{"compound": "Ga3S7", "space_group": "Cc", "method": "r²SCAN+rVV10", "computed band gap [eV]": 2.18}
{"compound": "hexagonal Y5Bi3", "space_group": "P6_3/mcm", "method": "HSE06", "computed band gap [eV]": 0.00}
{"compound": "hexagonal Nb2CN", "space_group": "P6_3/mmc", "method": "PBEsol", "computed band gap [eV]": 0.00}
{"compound": "Gd2VO5", "space_group": "Cm", "method": "r²SCAN+U", "computed band gap [eV]": 0.87}